## cubic Fe13Ir3 (#221)
DFT (r2SCAN) results
shear modulus of elasticity: 89 GPa
Young modulus: 233 GPa

## monoclinic O6PdV2 (#15)
derived from HSE06, and from the study of doping limits (r2SCAN, against HSE06's band edges) results
Fermi energy range ΔEF between the two doping limits: 1.86 eV

## orthorhombic Au2Mg3Zn (100) (#65)
DFT (r2SCAN) results
surface energy σ: 0.89 J/m2

## orthorhombic CaVO3 (Pnma), (100) surface
DFT (PBEsol) results
E_vac − EF: 3.93 eV